First-principles data

DFT (PBEsol) predicts that NaLaZr2O6 in Imm2, #44 (remark: doubtful: it includes the strain energy of another functional's geometry) has an energy relative to the I-42m structure of -12.76 meV/atom.